{"formula": "bare Ru(0001) versus β-Si3N4(0001) with 6.0 OH and 6.0 NH per nm²", "case": "initial uptake of tricarbonyl(trimethylenemethane)ruthenium after the inhibitor aniline (100 Pa; a layer with a one-molecule gap in each cell wherever it stays), precursor at 10 Pa", "xc": "transition-state theory on rev-vdW-DF2//r2SCAN+rVV10 (no better than guessing on published processes)", "remark": "this method missed its lab check on sticking probabilities; first steps on ideal surfaces, not a film's selectivity; the limits are for a further step that takes 1 s or no time; the slab has a lower form; this approach missed its lab check on selectivity; uptake on Ru(0001) may be too high; uptake on hydroxylated Si3N4 may be too low", "lower limit of the base-10 logarithm of the rate of uptake on Ru(0001) relative to that on hydroxylated Si3N4 at 250 °C": 13.0, "lower limit of the base-10 logarithm of the rate of uptake on Ru(0001) relative to that on hydroxylated Si3N4 at 350 °C": 11.6, "upper limit of lg of the ratio of uptake rates, Ru(0001) over hydroxylated Si3N4, at 250 °C": 15.4, "upper limit of lg of the ratio of uptake rates, Ru(0001) over hydroxylated Si3N4, at 350 °C": 14.6}